DFT results

ordered WS0.5Se1.5 [C2/m] by DFT (LDA) (remark: doubtful: it includes the strain energy of another functional's geometry) → E − E(Imm2 ordering) 0.239 meV/atom